Calculated properties

Compound & Symmetry & Case & Method & Remark & Result \\
\hline
PdPt$_2$Ni intermetallic & Pmmm & -3.6% axial strain along [010] at fixed cross-section & LDA & doubtful & energy relative to the unstrained cell 19.28 meV/atom; uniaxial stress, positive in tension -13.07 GPa \\
ZnHgSTe & R3m & - & r²SCAN & - & density of states within about 0.2 eV of the Fermi level 0.050 states/eV per atom \\